Simulation summary

Calculations on Be₃CS in P3m1, no. 156 with PBE+D3(BJ) yield a lowest zone-centre optic mode frequency (negative when imaginary) of 132.2 cm⁻¹ and an ε∞ (isotropic average) of 8.531.

With MACE-MPA-0 (machine-learned potential), we obtain for Ti₂ZrSi₂ in I4/mmm, no. 139 a lowest zone-centre optic mode frequency (negative when imaginary) of 122.4 cm⁻¹.

With GGA-PBE, we obtain for wurtzite CdO a lowest zone-centre optic mode frequency (negative when imaginary) of 55.51 cm⁻¹.

With CHGNet 0.3.0 (machine-learned potential), we obtain for a two-dimensional structure of ordered MoSe₀.₅S₁.₅ (+1.6% biaxial strain in its plane) a lowest zone-centre optic mode frequency (negative when imaginary) of 119.7 cm⁻¹.